DFT results

Crystal & Symmetry & Method & Calculated band gap [eV] \\
\hline
ZnBeTe2 & I-42d & G0W0 with spin-orbit coupling & 2.88 \\